First-principles data

With r2SCAN meta-GGA, we obtain for Y2BiO2 (No. 64) a theoretical E_gap of 0.00 eV. In experiments on Y2BiO2 (I4/mmm), the band gap is 0 eV (a metal, no gap).